We ran TASK on HgCd$_4$SeTe$_4$ (Cm, monoclinic) (P = 4.5 GPa) and found that its computed E$_{gap}$ is 1.49 eV.
When Cs$_3$K$_2$AgSb$_2$ (R-3m, rhombohedral) ((10-10) plane strained biaxially by -3.6%, remaining dimensions unchanged) is calculated with HSE06, the computed E$_{gap}$ is 1.83 eV.
When Al$_4$B$_2$N$_2$As$_3$P (P1, triclinic) is calculated with GW (G0W0@r²SCAN), the computed E$_{gap}$ is 1.06 eV.
When Cs$_2$ZnSi (Cmcm, orthorhombic) is calculated with HSE06, the computed E$_{gap}$ is 0.97 eV.
We ran LC-ωPBE on Pb$_6$Cd$_4$Se$_4$TeS$_5$ (Pm, monoclinic) (under uniaxial strain of -4.5% in the [100] direction, other dimensions fixed) and found that its computed E$_{gap}$ is 4.41 eV.
When Sc$_5$GaN$_6$ (P4/mmm, tetragonal) is calculated with PBEsol0, the computed E$_{gap}$ is 1.73 eV.
When copper zinc silicon sulfide (Ama2, orthorhombic) is calculated with r²SCAN0, the computed E$_{gap}$ is 3.38 eV. In the lab, Cu2ZnSiS4 (wurtz-stannite, Pmn21) shows a band gap of 3.1 eV (indirect, E parallel to c, extrapolated to 0 K).
When Rh$_8$Ni (I4/mmm, tetragonal) is calculated with WC, the computed E$_{gap}$ is 0.00 eV.